## Zn3NF3 in #221
DFT (PBEsol) results
remark: without LO-TO splitting
top zone-centre optical mode: 467 cm^-1